Simulation summary

## Ba2TiNbO6 (P4/mmm), Sn substituting for Ti, 1 in 4
PET-OMAD-S (machine-learned potential) results
energy of substitution: 4.9 eV